ωB97X-D3(BJ) run on the transition state of the gas-phase oxidative addition Pt(CH3)2(cod) + HI → PtH(CH3)2(cod)I, singlet path; cod: 1,5-cyclooctadiene finished: imaginary frequency ν‡ (absolute value) = 197 cm^-1, total Hirshfeld charge of the reactant 1 fragment = 0.14 e
ωB97M(2)//ωB97M-V run on gas-phase reaction Pb(OMe)2 → PbH(OMe) + HCHO (remark: not checked against measurements; the saddle lies below the separated products) finished: ΔH^‡(298 K), single step = 130.6 kJ mol⁻¹
r2SCAN+rVV10 run on Au_2 on the (101) surface of α-cristobalite SiO2 bearing 4.9 F atoms per nm², unreacted with the surface (remark: this method missed its lab check) finished: energy of the heaped or upright form less the flat-lying form = -0.10 eV
r²SCAN run on a-InGaZnO (In:Ga:Zn = 1:1:4), Zn atom (bonded to 4 O; 2.79 Å from the defect) at interstitial H (charge +1; as a hydroxyl; nearest metals Zn at 2.3 Å, Zn at 2.4 Å, Zn at 2.5 Å, Zn at 2.6 Å and In at 2.7 Å) (remark: not checked against measurements; a learned potential made the glass; without the cell's charged background, about 0.2 eV higher per unit of positive charge; with the core hole its sign may differ) finished: initial-state Zn 1s binding energy relative to the average for zinc in the defect-free film = -0.47 eV, ΔEB(Zn 1s, initial state) with respect to the same site in the defect-free cell = 0.05 eV
r²SCAN run on heavily indium-doped SiGe (F-43m, 1.5×10²¹ dopant atoms/cm³ on 6.25% of the silicon sites), neutral dopants arranged periodically in an ordered alloy, cell fixed to the undoped r2SCAN cell (remark: the same calculation in HSE06 missed its lab check) finished: change in m_opt with SOC relative to without SOC (undoped host, RBA, matched hole density) = 5 %
r2SCAN+rVV10 on rev-vdW-DF2 geometries run on bare anatase TiO2(101), ordered monolayer of the thiol C18H38S (R-SH → RS* + H*, R = octadecyl, H* on a surface anion) (remark: not checked against measurements; a small difference, which magnifies errors; at one density or more, not every molecule is bonded to the surface; at one density or more, protons moved, so the layer isn't quite the equation's product) finished: incremental reaction energy per added molecule (3.45 → 5.17 nm⁻², negative if exothermic) = -2.0 eV
BEEF-vdW on rev-vdW-DF2 geometries run on (-111) face of bare monoclinic HfO2, ordered monolayer of the carboxylic acid C9H18O2 (R-COOH → RCOO* + H*, R = octyl, H* on a surface anion), 1-molecule cell, 2.29 molecules/nm² (remark: this kind of calculation missed its lab check; such changes were mostly too negative) finished: work function shift ΔΦ on coating (vacuum-level step, excluding band bending) = -1.26 eV
scalar-relativistic CCSD(T) run on an isolated pair of neutral B and Cu atoms, lowest electronic state found, head-on collision, by centre-of-mass energy (remark: not checked against measurements) finished: closest-approach distance at 1000 eV = 0.3218 Å, closest-approach distance at 3000 eV = 0.1982 Å